[PBE0@PBE] Hf3S4Se2, 2D form, +1% uniaxial strain in its plane, at right angles to a shortest lattice vector, other dimensions held: ionization energy = 6.82 eV
[RPBE] Mn2STe (space group Cm): net magnetization = 2.48 μB/atom